GaSc3N4 (C2/m) was studied in DD-r2SCANH, where its calculated band gap equals 1.72 eV.
Within HSE06, monoclinic Ni2Ge3O8 (C2/m) (remark: doubtful: two programs disagree under PBEsol) is found to have a calculated band gap of 4.05 eV.